Simulation summary

| crystal | space group | system | functional | remark | result |
|---|---|---|---|---|---|
| Cu | Fm-3m, cubic | F_Cu–P_Cu defect pair, supercell of 108 sites, pair distance 3.93 Å, ideal sites 4.37 Å apart, 2 shared host neighbours | PBEsol on rescaled r2SCAN geometries | the same calculation in r2SCAN missed its lab check on indium's pairs in Cu and Ag | binding energy (positive if they attract) -0.013 eV |
| Rh | Fm-3m, cubic | substitutional-interstitial Al-C pair (Al on the Rh site), supercell with 108 lattice sites | r2SCAN | not checked against measurements | binding energy (of the most stable configuration found, positive if they attract) 0.111 eV |
| one Al atom on free-standing pristine graphene sheet under 2% biaxial tension | - | - | r2SCAN+rVV10 | this method missed its lab check; may not be converged | binding energy (at its deepest site, against the free atom, positive if bound) 1.24 eV; energy relative to the free atom (at the transition state for passing through) 7.03 eV; energy relative to bulk Al (at its deepest site) 2.50 eV; energy relative to bulk Al (at the transition state for passing through) 10.76 eV |
| one K atom on free-standing monolayer h-BN with a four-atom hole (one B and its three neighbours) | - | - | HSE06+rVV10 on r2SCAN+rVV10 geometries | the same calculation in r2SCAN+rVV10 missed its lab check | binding energy (at its deepest site, against the free atom, positive if bound) 0.72 eV; energy relative to the free atom (at the transition state for passing through) 1.80 eV; energy relative to an adatom on the pristine sheet (at its deepest site) -0.53 eV; energy relative to an adatom on the pristine sheet (at the transition state for passing through) 1.99 eV |
| lone tantalum atom on a free-standing one-layer h-BN membrane with a 21.8° pentagon/heptagon tilt grain boundary of the B-B bonded type | - | - | HSE06+rVV10 on r2SCAN+rVV10 geometries | the same calculation in r2SCAN+rVV10 missed its lab check | binding energy (at its deepest site, against the free atom, positive if bound) 1.60 eV; energy relative to the free atom (at the transition state for passing through) 0.37 eV; energy relative to an adatom on the pristine sheet (at its deepest site) -0.92 eV; energy relative to an adatom on the pristine sheet (at the transition state for passing through) 1.06 eV |
| one Cd atom on a free-standing 1H-TaS2 monolayer with a top-bottom S vacancy pair at the closest possible separation | - | - | rev-vdW-DF2 | the same calculation in r2SCAN+rVV10 missed its lab check | binding energy (at its deepest site, against the free atom, positive if bound) 1.38 eV; energy relative to the free atom (at the transition state for passing through) 0.97 eV; energy relative to bulk Cd (at its deepest site) -0.53 eV; energy relative to bulk Cd (at the transition state for passing through) 1.81 eV; energy relative to an adatom on the pristine sheet (at its deepest site) -0.86 eV; energy relative to an adatom on the pristine sheet (at the transition state for passing through) 1.48 eV |
| W adatom on freestanding pristine h-BN monolayer, biaxially stretched by 4% | - | - | r2SCAN+rVV10 | this method missed its lab check | binding energy (at its deepest site, against the free atom, positive if bound) 0.42 eV; energy relative to the free atom (at the transition state for passing through) 2.78 eV; energy relative to bulk W (at its deepest site) 7.94 eV; energy relative to bulk W (at the transition state for passing through) 11.14 eV |
| single Ru adatom on suspended graphene containing a triple vacancy | - | - | RPBE on r2SCAN+rVV10 geometries | the same calculation in r2SCAN+rVV10 missed its lab check | binding energy (at its deepest site, against the free atom, positive if bound) 7.19 eV; energy relative to the free atom (at the transition state for passing through) -6.64 eV; energy relative to an adatom on the pristine sheet (at its deepest site) -6.27 eV; energy relative to an adatom on the pristine sheet (at the transition state for passing through) -5.72 eV |
| Al | Fm-3m | B-N pair (interstitial B and interstitial N), 108-site supercell, 1.52 Å apart, sharing 3 host neighbours, B beside 6 Al, N beside 4 Al | RPBE on rescaled r2SCAN geometries | not checked against measurements; takes r2SCAN's k-mesh correction, which is too large for this functional | binding energy (positive if they attract) -0.441 eV |
| one K atom on a substrate-free GaSe single layer with an isolated Se vacancy in the uppermost Se plane | - | - | RPBE on r2SCAN+rVV10 geometries | the same calculation in r2SCAN+rVV10 missed its lab check | binding energy (at its deepest site, against the free atom, positive if bound) 1.66 eV; energy relative to an adatom on the pristine sheet (at its deepest site) -0.86 eV |
| one Sr atom on free-standing graphene with a divacancy whose 4 rim atoms are replaced by O | - | - | HSE06+rVV10 on r2SCAN+rVV10 geometries | the same calculation in r2SCAN+rVV10 missed its lab check | binding energy (at its deepest site, against the free atom, positive if bound) 2.22 eV; energy relative to an adatom on the pristine sheet (at its deepest site) -1.20 eV |
| one Ru atom on a free-standing 1H-WSe2 monolayer with a top-bottom Se vacancy pair at the closest possible separation | - | - | RPBE on r2SCAN+rVV10 geometries | the same calculation in r2SCAN+rVV10 missed its lab check | binding energy (at its deepest site, against the free atom, positive if bound) 3.81 eV; energy relative to the free atom (at the transition state for passing through) -1.77 eV; energy relative to an adatom on the pristine sheet (at its deepest site) -2.21 eV; energy relative to an adatom on the pristine sheet (at the transition state for passing through) -0.16 eV |